Al(C2H5)3Br* + TiBr3* ⟶ Al(C2H5)2Br* + Ti(C2H5)Br3* step at the Al-terminated γ-TiAl (110) slab by optB88-vdW//rev-vdW-DF2 (remark: the same calculation in rev-vdW-DF2 missed its lab check) -> activation energy relative to the separately adsorbed reactants 0.29 eV
reaction Rh(hfac)* + O* → Rh(CF3C(O)CC(CF3)O)* + OH* on Rh(211), hfac: hexafluoroacetylacetonate by RPBE//rev-vdW-DF2 -> activation energy relative to the separately adsorbed reactants 1.98 eV